Computed values

r2SCAN run on V3Co2NiSi3 in P3m1 (remark: doubtful: the run may have ended in a false, metastable or unconverged electronic or spin state) finished: magnetic moment = 0.11 μB/atom